Simulation summary

- ordered AlSb₀.₅As₀.₅ [P4̄m2], Y_Al, ordered alloy, under the most favorable growth conditions for the defect, Δμ_Y = -2.46 eV and Δμ_Al = 0 eV relative to the elemental phases: r2SCAN+rVV10 with HSE06 band edges (remark: not checked against measurements) formation energy with Fermi level at valence band top (charge 0) 2.02 eV, formation energy with Fermi level in mid gap 2.02 eV
- hafnon (hafnium(IV) silicate), Br_O, at the chemical-potential limit giving the lowest formation energy, Δμ(Br) = -1.35 eV, Δμ(O) = -4.53 eV (elemental references): r2SCAN with HSE06 band edges (remark: not converged with the cell's size; not checked against measurements) formation energy with Fermi level at valence band top (charge +1) 0.33 eV, formation energy with Fermi level at valence band top (charge -1) 10.14 eV, formation energy with Fermi level in mid gap 3.96 eV
- ordered Mg₀.₅Zn₀.₅O [Pmc2₁], Si_O, ordered alloy, lattice site 2a, coordination shell Mg ×2, Zn ×2 at avg. 1.98 Å, best-case growth for forming this defect, Δμ(Si) = -3.1 eV, Δμ(O) = -3.28 eV w.r.t. the pure elements: r2SCAN with HSE06 band edges (remark: the host itself is unstable; the chemical potentials are unsure; an unsure finite-size correction; not checked against measurements) formation energy with Fermi level at valence band top (charge +5) -5.63 eV, formation energy with Fermi level at valence band top (charge +4) -4.65 eV, formation energy with Fermi level at valence band top (charge +3) -2.13 eV, formation energy with Fermi level in mid gap 3.08 eV
- zircon-type ZrSiO₄, Se_O, at the chemical-potential limit giving the lowest formation energy, Δμ(Se) = -0.21 eV, Δμ(O) = -3.58 eV (elemental references): r2SCAN with HSE06 band edges (remark: not checked against measurements) formation energy with Fermi level at valence band top (charge +3) -2.47 eV, formation energy with Fermi level at valence band top (charge +2) -0.33 eV, formation energy with Fermi level at valence band top (charge +1) 1.71 eV, formation energy with Fermi level at valence band top (charge 0) 3.84 eV, formation energy with Fermi level in mid gap 3.84 eV
- gallium monophosphide, F_P, each chemical potential set to the energy per atom of the pure element: HSE06 hybrid DFT (remark: not checked against measurements) formation energy with Fermi level at valence band top (charge -2) 3.46 eV
- alpha-dibismuth triselenide, substitutional vanadium on the Bi site, at the chemical-potential limit giving the lowest formation energy, Δμ(V) = -1.99 eV, Δμ(Bi) = -0.54 eV (elemental references): r2SCAN+rVV10 with HSE06 band edges (remark: not checked against measurements) formation energy with Fermi level at valence band top (charge +1) 0.62 eV, formation energy with Fermi level at valence band top (charge 0) 0.72 eV, formation energy with Fermi level at valence band top (charge -1) 1.34 eV, formation energy with Fermi level in mid gap 0.72 eV
- calcium difluoride [Fm3̄m], Ptᵢ, growth conditions chosen to minimise the dopant's formation energy, Pt chemical potential 0 eV referenced to the element: r2SCAN with HSE06 band edges (remark: a lower state may be missing; not checked against measurements) formation energy with Fermi level at valence band top (charge +1) 1.79 eV, formation energy with Fermi level at valence band top (charge 0) 6.50 eV, formation energy with Fermi level at valence band top (charge -1) 13.36 eV, formation energy with Fermi level at valence band top (charge -2) 19.31 eV, formation energy with Fermi level in mid gap 6.50 eV
- Zn4SeS3 [P-43m], interstitial Co, an ordered alloy, in the growth that favours it most, with chemical potentials relative to the elements of 0 eV for Co: r2SCAN with HSE06 band edges (remark: a lower state may be missing; not checked against measurements) formation energy with Fermi level at valence band top (charge +2) -0.33 eV, formation energy with Fermi level at valence band top (charge +1) 0.29 eV, formation energy with Fermi level at valence band top (charge 0) 3.01 eV, formation energy with Fermi level at valence band top (charge -1) 6.11 eV, formation energy with Fermi level at valence band top (charge -2) 9.59 eV, formation energy with Fermi level in mid gap 1.81 eV
- ordered In₀.₂₅Al₀.₇₅As [P4̄3m], Se_As, ordered alloy, under the most favorable growth conditions for the defect, Δμ_Se = -1.18 eV and Δμ_As = -0.5 eV relative to the elemental phases: r2SCAN with HSE06 band edges (remark: not checked against measurements) formation energy with Fermi level at valence band top (charge +1) -0.67 eV, formation energy with Fermi level at valence band top (charge -1) 3.67 eV, formation energy with Fermi level in mid gap 0.41 eV
- Al4Sb3As [P-43m], C on Sb's site, an ordered alloy, in the growth that favours it most, with chemical potentials relative to the elements of 0 eV for C and -0.09 eV for Sb: r2SCAN+rVV10 with HSE06 band edges + a hydrogenic model with r2SCAN's band mass (remark: not checked against measurements) formation energy with Fermi level at valence band top (charge 0) 2.14 eV
- ScAl7N8 [Cm], Bi on Sc's site, an ordered alloy, in the growth that favours it most, with chemical potentials relative to the elements of 0 eV for Bi and -3.33 eV for Sc: r2SCAN with HSE06 band edges (remark: the host itself is unstable; the chemical potentials are unsure; not checked against measurements) formation energy with Fermi level at valence band top (charge +2) -0.71 eV, formation energy with Fermi level at valence band top (charge +1) 1.46 eV, formation energy with Fermi level at valence band top (charge 0) 4.39 eV, formation energy with Fermi level at valence band top (charge -1) 9.35 eV, formation energy with Fermi level at valence band top (charge -2) 14.60 eV, formation energy with Fermi level at valence band top (charge -3) 20.36 eV
- alpha-diarsenic triselenide, Ptᵢ, growth conditions chosen to minimise the dopant's formation energy, Pt chemical potential -1.24 eV referenced to the element: r2SCAN+rVV10 with HSE06 band edges (remark: a lower state may be missing; the defect may not keep this charge in a larger cell; not checked against measurements) formation energy with Fermi level at valence band top (charge +3) 0.55 eV, formation energy with Fermi level at valence band top (charge -3) 7.83 eV